{"formula": "clean Si0.25Ge0.75(001)-2×1", "case": "band of the rock of SiH3 bonded to Si (2 modes per cell) at the reacting site after the step Si2H6(g) → Si2H5* + H* (at the two atoms of one dimer (bare Si and bare Si)), in-plane cell area of 2.5 nm²", "xc": "rev-vdW-DF2", "remark": "not checked against measurements; the product may have lower forms", "IIR per cell (E ⊥ surface) [km/mol]": 4.4}
{"formula": "tetragonal platinum silicide Pt2Si", "sg": "I4/mmm, no. 139", "case": "Pt interstitial", "xc": "RPBE + transition-state theory with r²SCAN vibrations", "remark": "the same calculation in r2SCAN missed its lab check on diffusion in compounds", "log10 of the basal-plane defect diffusion coefficient in cm²/s at 300 °C": -8.0}
{"formula": "splitting of SiH3SiH2* into SiH3* and SiH2* on the silicon-terminated (021) face of ZrSi2 (c the shortest axis, b the longest)", "xc": "rev-vdW-DF2", "remark": "not checked against measurements", "ΔrE for separately adsorbed species [eV]": -0.72}
{"formula": "WSi2", "sg": "I4/mmm", "case": "B migration by the interstitial mechanism", "xc": "r2SCAN", "remark": "not checked against measurements", "Em along [001] (no ZPE) [eV]": 2.05, "ZPE-corrected diffusion barrier along [001] [eV]": 2.02}
{"formula": "low-density amorphous InGaZnO4 (5.24 g/cm³)", "case": "Ga atom (bonded to 4 O; 3.81 Å from the defect) at an O vacancy (charge +2; the missing O was bonded to 1 In, 1 Ga and 1 Zn; nearest metals In at 1.8 Å, Zn at 2.1 Å, Ga at 2.5 Å, Zn at 2.8 Å and Zn at 3.1 Å)", "xc": "r2SCAN", "remark": "such values missed their lab check; a learned potential made the glass; includes a lasting rearrangement of the glass", "quadrupole interaction constant C_Q of the ⁷¹Ga nucleus [MHz]": 22.6, "EFG tensor asymmetry": 0.73}
{"formula": "cubic Al-Sc compound Al3Sc", "sg": "Pm-3m, no. 221", "case": "Cr diffusing by the vacancy mechanism, on the Al sublattice, in a pair with one Al vacancy", "xc": "r2SCAN", "QTAIM (Bader) net atomic charge of Cr at the saddle point [e]": -0.12, "m_Cr at the TS [μB]": 3.83, "relaxation volume at the saddle point [Å³]": 3.2, "minimum Cr-Al distance at the transition state [angstrom]": 2.55, "minimum Cr-Sc distance at the transition state [angstrom]": 2.79}
{"formula": "substitutional defect W_Zr in an unsupported 1T-ZrS2 sheet one monolayer thick", "xc": "HSE06", "remark": "such sites, shapes and spins missed their lab check", "q_Bader(W), charge state 0 [e]": 1.74, "total magnetic moment (spin only) in charge state -1 [μB]": 3, "nearest-neighbour W–S distance in charge state -1 [angstrom]": 2.51, "q_Bader(W), charge state -1 [e]": 1.54}
{"formula": "Li-Hf co-doped wurtzite GaN with 8.33% Li and 16.7% Hf on the cation sites", "case": "zero stress, one Ga36Hf8Li4N48 special quasirandom structure (SQS), single-domain", "xc": "r2SCAN", "remark": "the same calculation in r2SCAN+rVV10 missed its lab check", "d33 piezoelectric coefficient [pm/V]": 8.1, "d31 piezoelectric coefficient [pm/V]": -3.0, "d15 piezoelectric coefficient [pm/V]": -3.3, "effective thin-film piezoelectric constant d33,f, clamped in plane, along c [pm/V]": 5.69}
{"formula": "2H-WS2", "sg": "P63/mmc", "case": "Br on S's site", "xc": "DD-RSH-CAM", "remark": "this method missed its lab check on levels", "zero-phonon line for hole capture in charge state 0 [eV]": 1.11, "structural relaxation energy after a defect of charge 0 captures a hole [eV]": 0.27, "average phonon energy for hole capture in charge state 0 [meV]": 21, "Huang–Rhys factor S (lower bound, hole capture, q = 0)": 12.7, "classical barrier for nonradiative hole capture in charge state 0 [eV]": 0.66, "peak photon energy emitted if hole capture by the 0 charge state is radiative [eV]": 0.84}
{"formula": "bare (110)-oriented tungsten surface", "case": "C atom (in C4H10AlO; bonded to 3 H and C; one of 2 alike) of reacted AlMe2(OiPr) (split into C4H10AlO (on W) and CH3 (on W)), at a coverage of 0.88/nm²", "xc": "RPBE ΔSCF on r²SCAN+rVV10 geometries", "remark": "not checked against measurements; other products may be lower", "core-level C 1s binding-energy shift (relative to C bonded to 3 H and C in gaseous AlMe2(OiPr), after adding the adsorbate-free surface's work function) [eV]": -0.76}
{"formula": "Al,Si-codoped polar orthorhombic (Pca2_1) HfO2 with Al on 6.25% and Si on 3.12% of the cation sites and compensating vacancies on 1.56% of the O sites", "case": "stress-free, one Hf29Al2SiO63 SQS, monodomain, 1 = long axis, 3 = polarization direction with fluorite as the nonpolar reference", "xc": "PBEsol", "remark": "not checked against measurements", "33 component of the piezoelectric stress tensor e [C m⁻²]": -1.43, "31 component of the piezoelectric stress tensor e [C m⁻²]": -1.67, "32 component of the piezoelectric stress tensor e [C m⁻²]": -1.55, "15 component of the piezoelectric stress tensor e [C m⁻²]": -0.48, "24 component of the piezoelectric stress tensor e [C m⁻²]": 0.92}
{"formula": "substitutionally Pb-doped Σ5 (310)[001] symmetric tilt GB in fcc Cu", "case": "coverage of 1 Pb per 0.20 nm² of grain boundary, strained in tension perpendicular to the boundary at 0 K without Poisson contraction, 40-site bicrystal supercell with a smallest lateral dimension of 3.6 Å and boundaries separated by 12 Å", "xc": "r2SCAN", "remark": "not checked against measurements", "relative change in theoretical tensile strength from the clean GB [%]": -37.2}
{"formula": "OH-terminated amorphous Al2O3 (7.2 OH nm⁻²)", "case": "C atom (bonded to 3 H and O) of intact adsorbed MeOH, at a coverage of 0.90/nm²", "xc": "r²SCAN ΔSCF on r²SCAN+rVV10 geometries", "remark": "one small patch, and a learned potential made the glass; the surface is metastable, as it has a lower form", "C 1s core ionization energy (relative to the vacuum level of the surface with no adsorbate, calibrated using one experimental peak) [eV]": 292.54}
{"formula": "orthorhombic platinum silicide PtSi", "sg": "Pnma, no. 62", "case": "freestanding 0.6 nm (001) film, [100] transport at 300 K, 8 atomic layers, two Si-terminated surfaces with an as-cut outer Si–Pt interlayer distance of 0.66 Å", "xc": "r2SCAN", "remark": "not checked against measurements", "width-normalised ballistic conductance for a chemical potential shift of -0.2 eV [G₀/nm]": 3.87, "width-normalised ballistic conductance for a chemical potential shift of -0.1 eV [G₀/nm]": 3.55, "width-normalised ballistic conductance for a chemical potential shift of +0.1 eV [G₀/nm]": 3.76, "width-normalised ballistic conductance for a chemical potential shift of +0.2 eV [G₀/nm]": 3.59}
{"formula": "In-Ga-Zn oxide (amorphous, 1:3:2 metal atomic ratio)", "case": "In atom (bonded to 6 O; 2.85 Å from the defect) at interstitial H (charge -1; as a hydroxyl; nearest metals Zn at 2.5 Å, In at 2.7 Å, Ga at 2.8 Å, In at 2.8 Å and In at 3.0 Å)", "xc": "r2SCAN", "remark": "such values missed their lab check, which had only other elements; a learned potential made the glass; metals trap two of the electrons, and in HSE06 such forms are almost never as stable as charge +1; includes a lasting rearrangement of the glass", "C_Q (e²qQ/h) of ¹¹⁵In [MHz]": 115, "EFG tensor asymmetry": 0.69}
{"formula": "pristine NiAl (110) facet", "case": "F atom (bonded to Al of the surface) of reacted CF (split into C (on Al and Ni) and F (on Al)), at a coverage of 1.08/nm²", "xc": "r²SCAN+rVV10", "remark": "other products may be lower", "F(adsorbate)-Al(surface) bond distance [angstrom]": 1.67, "perpendicular height above the outermost heavy atom of the adsorbate-free substrate [angstrom]": 2.1}